Simulation summary

Calculations on the (10-11) surface of Ti2Ta [P6/mmm] (11.3 Å film) with PET-MAD-S 1.6 (machine-learned potential) (remark: doubtful: the cells may differ in a second way, such as a distortion that only some of them made, so their differences needn't come from the stated change) yield a surface energy γ of 2.35 J/m².
With DD-r²SCANH, we obtain for LaCuSTe [P21/c, no. 14] a computed E_gap of 1.15 eV.
With PBEsol+DMFT, we obtain for ZrMnGa5 [P4/mmm, no. 123] a max. long-lived d moment (PM state) of 1.047 μ_B and a largest instantaneous d-electron local moment of 2.155 μ_B.
Calculations on Co3Al4 [C2/m] with GAM yield a mean density of states in a window of roughly ±0.4 eV centred on E_F of 0.736 states/eV per atom.
With r²SCAN+rVV10, we obtain for an atomically thin sheet of ScGeSe3 [Cmc21, no. 36] (1L) a computed E_gap of 0.00 eV.
With r2SCAN, we obtain for molybdenum at the tungsten position (MoW) (3-fold site) in HfWN2 [P-6, no. 174] (16.7% Mo-doped) a mean density of states in a window of roughly ±0.4 eV centred on E_F of 0.151 states/eV per atom.
Calculations on Cs4ZnAs2(11-20) [R-3m, no. 166] (12.3-Å-thick slab) with HISS+SOC yield a computed E_gap of 1.03 eV.
With r2SCAN, we obtain for the (110) surface of ZrPd5In4 [P4/mmm] (4.7 Å film) a mean density of states in a window of roughly ±0.2 eV centred on E_F of 0.481 states/eV per atom.
With Hartree-Fock, we obtain for SnPb3F12 [P4/mmm, no. 123] (remark: doubtful: it includes the strain energy of another functional's geometry) a mixing energy relative to SnF3 and PbF3 in the Fm-3m structure of -153.9 meV per atom.
With PET-MAD-S 1.6 (machine-learned potential), we obtain for Pt5Se3S [P1, no. 1] a ΔH_f of -0.38 eV atom⁻¹.
Calculations on In3GaBP2As3 [C2, no. 5] with SG4 yield a computed E_gap of 0.17 eV.
With PET-OMAD-S (machine-learned potential), we obtain for a neutral germanium vacancy defect (VGe) (site 5 of 8) in TaW2MoGe8 [Pm, no. 6] (24-atom supercell, referenced to the pure elements) an E_form of 1.61 eV.
With r²SCAN+rVV10, we obtain for a neutral palladium vacancy defect (VPd) (site 3 of 4) in NbCr2Pd9 [P4/mmm, no. 123] (48-atom supercell, referenced to the pure elements) (remark: doubtful: it includes the strain energy of another functional's geometry) an E_form of 2.03 eV.
With PET-OMat-S (machine-learned potential), we obtain for CrRh2Co [I4/mmm] a lowest optical phonon frequency at Γ (imaginary shown as negative) of 143.4 cm⁻¹.
Calculations on a neutral antimony antisite on the gallium site (SbGa) in GaAl5As3Sb3 [Pm, no. 6] (48-atom supercell, referenced to the pure elements) with HSE06 yield an E_form of 2.21 eV.
With r2SCAN, we obtain for Hf2ZrSnO8 [P-42m] a compression modulus of 232 GPa.